Simulation summary

YRu₂GeC (Cmcm, no. 63); r2SCAN (remark: metallic, and in good metals electrons carry most of the heat); Pugh's ratio B/G 2.51; longitudinal sound velocity 5.87 km s⁻¹; transverse acoustic velocity 3.00 km s⁻¹; average speed of sound 3.36 km s⁻¹; Debye temperature 400 K; κ_min 1.1 W m⁻¹ K⁻¹
Sb₂O₂(Se₂O₅)(SeO₃)₂ (Pc, no. 7); r2SCAN; Pugh's ratio B/G 1.72; longitudinal sound velocity 4.19 km s⁻¹; transverse acoustic velocity 2.39 km s⁻¹; average speed of sound 2.66 km s⁻¹; Debye temperature 328 K; κ_min 0.86 W m⁻¹ K⁻¹
LiCdBO3 (P-1); r2SCAN; Pugh's ratio B/G 2.50; longitudinal sound velocity 5.45 km s⁻¹; transverse acoustic velocity 2.79 km s⁻¹; average speed of sound 3.12 km s⁻¹; Debye temperature 418 K; κ_min 1.2 W m⁻¹ K⁻¹
C₅H₅ON₃ (P-1, no. 2); r2SCAN+rVV10; Pugh's ratio B/G 2.01; longitudinal sound velocity 4.21 km s⁻¹; transverse acoustic velocity 2.30 km s⁻¹; average speed of sound 2.57 km s⁻¹; Debye temperature 365 K; κ_min 1.1 W m⁻¹ K⁻¹
Ca₂MgSn₂ intermetallic (P4/mbm, no. 127); r2SCAN (remark: metallic, and in good metals electrons carry most of the heat); Pugh's ratio B/G 1.44; longitudinal sound velocity 4.56 km s⁻¹; transverse acoustic velocity 2.74 km s⁻¹; average speed of sound 3.03 km s⁻¹; Debye temperature 295 K; κ_min 0.60 W m⁻¹ K⁻¹
yttrium copper selenide YCu₃Se₃ (R-3, no. 148); r2SCAN; Pugh's ratio B/G 2.52; longitudinal sound velocity 4.07 km s⁻¹; transverse acoustic velocity 2.07 km s⁻¹; average speed of sound 2.32 km s⁻¹; Debye temperature 256 K; κ_min 0.63 W m⁻¹ K⁻¹
magnesium manganese fluoride MgMnF₄ (C2/c, no. 15); r2SCAN+U; Pugh's ratio B/G 2.23; longitudinal sound velocity 6.07 km s⁻¹; transverse acoustic velocity 3.22 km s⁻¹; average speed of sound 3.59 km s⁻¹; Debye temperature 475 K; κ_min 1.4 W m⁻¹ K⁻¹
ordered Ba₁.₅Sr₀.₅SiO₄ (P-3m1, no. 164); r2SCAN; Pugh's ratio B/G 1.96; longitudinal sound velocity 5.21 km s⁻¹; transverse acoustic velocity 2.87 km s⁻¹; average speed of sound 3.20 km s⁻¹; Debye temperature 378 K; κ_min 0.96 W m⁻¹ K⁻¹
C₁₈H₁₂O₁₄Yb₂ (P-1, no. 2); r2SCAN+rVV10; Pugh's ratio B/G 2.46; longitudinal sound velocity 4.37 km s⁻¹; transverse acoustic velocity 2.24 km s⁻¹; average speed of sound 2.51 km s⁻¹; Debye temperature 342 K; κ_min 1.0 W m⁻¹ K⁻¹
Ta₃Mo₅ intermetallic (R-3m, no. 166); r2SCAN (remark: metallic, and in good metals electrons carry most of the heat); Pugh's ratio B/G 2.49; longitudinal sound velocity 5.44 km s⁻¹; transverse acoustic velocity 2.78 km s⁻¹; average speed of sound 3.12 km s⁻¹; Debye temperature 365 K; κ_min 0.95 W m⁻¹ K⁻¹
manganese gallium tin sulfide MnGaSn₂S₅ (Cmc2₁, no. 36); r2SCAN+rVV10 (remark: metallic, and in good metals electrons carry most of the heat); Pugh's ratio B/G 1.57; longitudinal sound velocity 3.38 km s⁻¹; transverse acoustic velocity 1.99 km s⁻¹; average speed of sound 2.20 km s⁻¹; Debye temperature 235 K; κ_min 0.53 W m⁻¹ K⁻¹
C₂₀H₂₄F₆N₆O₂Si (P-1, no. 2); r2SCAN+rVV10; Pugh's ratio B/G 2.84; longitudinal sound velocity 3.99 km s⁻¹; transverse acoustic velocity 1.95 km s⁻¹; average speed of sound 2.19 km s⁻¹; Debye temperature 318 K; κ_min 1.0 W m⁻¹ K⁻¹
C₂H₆ClCuSe (P2₁/c, no. 14); r2SCAN+rVV10; Pugh's ratio B/G 2.10; longitudinal sound velocity 3.05 km s⁻¹; transverse acoustic velocity 1.65 km s⁻¹; average speed of sound 1.84 km s⁻¹; Debye temperature 242 K; κ_min 0.69 W m⁻¹ K⁻¹
Sr₂CuCrO₃S (P4/nmm, no. 129); r2SCAN; Pugh's ratio B/G 1.67; longitudinal sound velocity 5.96 km s⁻¹; transverse acoustic velocity 3.44 km s⁻¹; average speed of sound 3.82 km s⁻¹; Debye temperature 465 K; κ_min 1.2 W m⁻¹ K⁻¹
Zr₃Fe₂Rh intermetallic (P4/mmm, no. 123); r2SCAN (remark: metallic, and in good metals electrons carry most of the heat); Pugh's ratio B/G 2.50; longitudinal sound velocity 4.92 km s⁻¹; transverse acoustic velocity 2.51 km s⁻¹; average speed of sound 2.81 km s⁻¹; Debye temperature 327 K; κ_min 0.84 W m⁻¹ K⁻¹
rubidium nickel oxide Rb₂NiO₂ (I4/mmm, no. 139); r2SCAN+U; Pugh's ratio B/G 2.31; longitudinal sound velocity 3.50 km s⁻¹; transverse acoustic velocity 1.83 km s⁻¹; average speed of sound 2.05 km s⁻¹; Debye temperature 216 K; κ_min 0.50 W m⁻¹ K⁻¹